DFT results

ScNb₃O₆ (space group P6₃22, No. 182) by r2SCAN meta-GGA (remark: no self-trapped carrier was found) -> electron self-trapping energy 0.00 eV